compound; symmetry; case; functional; result
BaNbP₂; R3̄m, No. 166; -; rev-vdW-DF2; lowest optical phonon at the zone centre (negative if imaginary) 82.35 cm⁻¹
NiSi₂P₃; Imm2, No. 44; under uniaxial strain of +1.5% in the [001] direction; GGA-PBEsol; "density of states within about 0.2 eV of the Fermi level 0.220 states/eV per atom; energy relative to the unstrained cell 1.336 meV/atom; uniaxial stress, positive in tension 1.812 GPa"
LiAuAl₂Se₄; I4̄2m, No. 121; -; GGA-PBEsol; volume 23.1 Å³ per atom
C₁₆H₄Br₄N₄; P1̄, No. 2; biaxially strained by +2.4% in the (100) plane; r2SCAN+D4; volume 13.9 Å³ per atom